First-principles data

Calculations on the gas-phase dissociative ionization e⁻ + GaMe2(iPr-amd) → GaMe2⁺ + iPr-amd + 2 e⁻ (iPr-amd: N,N'-diisopropylacetamidinato) with r2SCAN-D4//ωB97X-D3(BJ) (remark: not checked against measurements) yield an Eth (thermochemical, 0 K) of 10.09 eV. Calculations on the band of the symmetric Mo-O stretch of OH bonded to three Mo (one mode per cell) at the reacting site after the step H2O → OH* + H* (H2O dissociates at a bond to H) on Mo(110)-(2×1)-O surface, 0.5 ML O in threefold hollows (1.1 nm² cell) with GGA-PBEsol (remark: such values missed their lab check in r2SCAN+rVV10; the product may have lower forms) yield a wave number (harmonic) of 499 cm^-1. With PBE0-D3(BJ) on r2SCAN+rVV10 geometries, we obtain for the reaction In-O + H2S → In-SH + H-O of one molecule with one In-O bond in non-crystalline In₂O₃ (at one 2.1 Å bond picked as typical, with the attacked In bonded to 5 O, and the leaving O to 4 In at angles of 99°, 106° and 126° to the bond) (remark: the same calculation in r2SCAN+rVV10 missed its lab check on reaction energies; a learned potential made the glass; other bonds change too; the search is unsure in glasses with a metal; includes a lasting rearrangement of the glass) a ΔE_rxn (vs. free molecule + empty glass, negative = favourable) of 2.34 eV. Calculations on a Sn atom (bonded to 3 Co of the surface) of reacted SnCl4 (split into Sn (on Co) and 4 × Cl (on Co)) on clean Co(0001) surface (coverage 1.19 per nm²) with RPBE ΔSCF on r2SCAN+rVV10 geometries (remark: its lab check passed, but had no case like this; its calibration, in a metal, may not carry over; other products may be lower) yield a BE(Sn 3d5/2) relative to the Fermi edge with single-line experimental calibration of 484.75 eV. Calculations on beryllium and hafnium co-doped GaN, rocksalt phase, at 4.17% and 4.17% of the cation sites, respectively (stress-free, one quasi-random Ga44Be2Hf2N48 cell) with r2SCAN+rVV10 (remark: this method missed its lab check) yield a relative energy with respect to the wurtzite phase of 805.6 meV per formula unit. With r²SCAN, we obtain for Nb on Si's site in TiSi (space group Pnma) (remark: not checked against measurements) a heat of solution of niobium (references: bulk Nb and bulk Si) of 3.36 eV. Calculations on the rearranged F,NH-containing a-Si₃N₄ surface after adsorption of 3.4 HF molecules per nm² (1.16 nm² cell) with HSE06//r2SCAN+rVV10 (remark: a rebuilt layer, which a real surface needn't reach; one patch of a glass that a learned potential made) yield a valence-band maximum (VBM) of the upper half-slab on the absolute vacuum scale of -7.11 eV and a vacuum-referenced CBM projected on the upper half of the slab of -1.17 eV. Calculations on the band of the Ru-C stretch of CH bonded to two C and Ru (one mode per cell) at the reacting site before the step O-Ru(C5H5)* + H2O + H2O → O-Ru(OH)* + CpH + H2O (earlier: RuCp2 binds at O-H and loses Cp as CpH) on α-cristobalite SiO2(101) with 4.9 single silanols per nm² (1.6 nm² cell) with GGA-PBEsol yield an average interatomic distance in the bonds that stretch of 2.075 Å. With r2SCAN+rVV10, we obtain for one Ne atom in non-crystalline Ta₂O₅ (at one cell's lowest site, centred 2.55 Å from the nearest atom of the undisturbed glass, closest contact Ne to O 2.63 Å) (remark: not checked against measurements; a learned potential made the glass) an incorporation energy E_inc (free-gas reference, negative means bound) of -0.09 eV and a ZPE correction to E_sol of 0.02 eV. With r2SCAN on HSE06 geometries, we obtain for a technetium atom occupying a gallium lattice site in β-Ga2O3 (charge +2, spin 1, on the Ga site with 6 O at a mean 2.00 Å, about C1 symmetry, nucleus: Ga with 6 O at 1.91 to 2.16 Å, 3.14 Å from the atom with the most spin) (remark: the isotropic part lacks core polarization; in a test radical the isotropic part was over 25% off the all-electron value) a gallium-69 contact hyperfine constant of 53.3 MHz and an anisotropic part (A∥ − a_iso)/2 of the ⁶⁹Ga hyperfine interaction of 1.93 MHz. With GGA-PBEsol, we obtain for the band of the O-H stretch of hydrogen-bonded OH bonded to Hf and two La (one mode per cell) at the reacting site before the step O-H* + O-HfCl3* → (O)2HfCl2* + HCl (earlier: HfCl4 binds at O-H and loses Cl as HCl) on hydroxylated hexagonal La2O3(0001), with 10.0 OH per nm² (1.2 nm² cell) (remark: one of several forms of this termination) an average interatomic distance in the bonds that stretch of 1.007 Å. Calculations on Mg diffusion along the coincidence interface of Cu(001) with TiN(001) (matched at 13:9 surface cells, rotated by 33.7°, TiN strained by 1.5% and 1.5%) with RPBE (remark: the same calculation in r2SCAN missed its lab check; an idealized interface) yield an energy of substitutional Mg relative to the lowest-energy Mg configuration there of 0.00 eV, an energy difference between the substitutional Mg–vacancy pair on Cu sites and the most stable state of Mg there of 0.22 eV and an energy penalty for Mg as an interstitial or interstitialcy relative to its most stable state there of 0.18 eV. Calculations on interstitial N next to interstitial N in wurtzite GaN (space group P63mc) (charge +1, C1 symmetry) with r²SCAN yield a mean distance from N to 2 N neighbours for the other of the defect's two N of 1.376 Å, a mean nitrogen-nitrogen distance to 2 neighbours for one of the two nitrogen atoms of the defect of 1.379 Å and a net μ_spin of 1 μB. With rev-vdW-DF2, we obtain for the elementary step C₂H₅* + * → C₂H₄* + H* on Mo₅Si₃(110) with Si termination (remark: this method missed its lab check) a forward barrier Ea,fwd, referenced to the adsorbed reactant of 1.15 eV. Calculations on the As_Ga–V_Ga center in zinc-blende gallium arsenide (net spin 1 μB at charge 0 and 0 μB at charge -1) with HISS (remark: this method missed its lab check) yield a (0/−) level relative to the valence band maximum of 0.50 eV and a (0/−) level's depth below the conduction band minimum of 1.22 eV. Calculations on the elementary step SiHCl₃* → SiHCl₂* + Cl* on TaSi₂(101̄2) (Si termination) with CH₃ pre-adsorbed at 7.9 per nm² (1.53 nm² cell) with rev-vdW-DF2 (remark: this method missed its lab check on clean surfaces' barriers; the surface itself rearranges; the layer has a lower arrangement that the search missed; the barrier may be too high, as the path starts above the reactants' lowest state; the layer rearranges into a higher form than its reference, and a lower one may exist; the barrier may be too low, as DFT didn't follow the whole path) yield a forward barrier Ea,fwd, referenced to the adsorbed reactant of 1.87 eV.